DFT results

* Pd$_{3}$Ni$_{3}$Sn$_{2}$ (space group Pmmm, no. 47), neutral vacant Pd site (next to 6 Ni, 2 Pd and 4 Sn), pure-element reservoirs, 32-atom supercell: DFT (r2SCAN) E$_{form}$ 1.5 eV